{"formula": "second intermediate in the aqueous cleavage of the Ge-O bond of GeH2(SiH3)-OH (a cluster model of SiGe) by F⁻", "case": "3 further explicit waters, etchant at 1 mol/L, associative path; at this point: adduct", "xc": "B3LYP-D4/C-PCM", "internuclear distance of the scissile Ge–O bond to the leaving group [Å]": 2.314, "germanium–fluorine distance in the new bond [Å]": 1.902, "angle of the new bond relative to the bond to the leaving group [degrees]": 176}